[EAM (force field)] orthorhombic WMo [Cmme, #67], biaxially strained by +2% in the (010) plane, cell otherwise fixed: strain energy E_s = 24.85 meV atom⁻¹, average in-plane normal stress (+ tensile, − compressive) = 11.96 GPa
[PW91] Co2GeSi [P21], +1.8% shear strain between [010] and [100]: strain energy E_s = 1.183 meV atom⁻¹, shearing stress = 1.800 GPa
[DFT (PBE)] Cu [Fm-3m], -1.5% biaxial strain in the (110) plane (remark: doubtful): strain energy E_s = 3.699 meV atom⁻¹
[DFT (PBEsol)] geikielite (magnesium metatitanate), uniaxial [112̄0] strain of -2%: strain energy E_s = 3.370 meV atom⁻¹, axial stress under uniaxial loading (tensile positive) = -4.924 GPa
[SevenNet-0 (machine-learned potential)] ReSTe [F-43m], +1.5% biaxial strain in the (001) plane, other dimensions held: strain energy E_s = 3.132 meV atom⁻¹, average in-plane normal stress (+ tensile, − compressive) = 1.438 GPa
[PET-OMat-S (machine-learned potential)] orthorhombic RuWO₅ [Amm2, #38], (100) in-plane biaxial strain of -1.5%: strain energy E_s = 8.622 meV atom⁻¹, average in-plane normal stress (+ tensile, − compressive) = -7.295 GPa
[PET-OMat-S (machine-learned potential)] cubic scandium mononitride, (001) in-plane biaxial strain of -2%: strain energy E_s = 13.16 meV atom⁻¹, average in-plane normal stress (+ tensile, − compressive) = -9.581 GPa
[CHGNet 0.3.0 (machine-learned potential)] InNaO [P4/mmm], -1.5% biaxial strain in the (001) plane: strain energy E_s = 2.298 meV atom⁻¹, average in-plane normal stress (+ tensile, − compressive) = -0.523 GPa